| crystal | symmetry | system | theory | result |
|---|---|---|---|---|
| Al2Eu3P4 | C2/c, no. 15 | (001)-oriented surface, Al-terminated, with P beneath and, on the other side, Eu-terminated, with Al beneath | DFT (r2SCAN) | average surface energy 0.78 J m⁻²; mean tensile surface stress τ (in-plane average) 0.6 N/m |
| BaSc2Bi2S | P4/mmm | (101) surface, ending in ScS over Bi and, on the other side, ending in Bi over BaSc | r2SCAN+rVV10 | average surface energy 0.65 J m⁻²; mean tensile surface stress τ (in-plane average) 1.3 N/m |
| In2Ti6N | P4/mmm, no. 123 | (001)-oriented surface, terminated by 2 Ti, with TiIn beneath and, on the other side, TiIn-terminated, with Ti2N beneath | DFT (r2SCAN) | average surface energy 1.68 J m⁻²; mean tensile surface stress τ (in-plane average) 1.8 N/m |
| Al3Co4Ge | Pmmm, no. 47 | (011)-oriented surface, CoAl-terminated, with CoGe beneath and, on the other side, CoAl-terminated, with CoAl and CoGe beneath | DFT (r2SCAN) | average surface energy 2.47 J m⁻²; mean tensile surface stress τ (in-plane average) 2.5 N/m |
| AlAgTeS | I212121, no. 24 | (101)-oriented surface, Te-terminated, with Al beneath and, on the other side, Ag-terminated, with S beneath | r2SCAN+rVV10 | average surface energy 0.54 J m⁻²; mean tensile surface stress τ (in-plane average) 0.0 N/m |
| θ-Al2Cu | - | (100)-oriented surface, terminated by a half layer of Al, with Cu beneath and, on the other side, terminated by a half layer of Al, with Al beneath | DFT (r2SCAN) | average surface energy 1.42 J m⁻²; mean tensile surface stress τ (in-plane average) -0.4 N/m |
| AlPrGe | I41md, no. 109 | (101)-oriented surface, Pr-terminated, with Al beneath and, on the other side, Pr-terminated, with Ge beneath | DFT (r2SCAN) | average surface energy 1.15 J m⁻²; mean tensile surface stress τ (in-plane average) 0.7 N/m |
| VHfO4 | I41md, no. 109 | (310)-oriented surface, terminated by 2 O, with O, O, HfV and 2 O beneath and, on the other side, O-terminated, with O and HfV beneath | r2SCAN+U | average surface energy 0.83 J m⁻²; occupied surface-state energy relative to the VBM 0.46 eV; mean tensile surface stress τ (in-plane average) 0.6 N/m |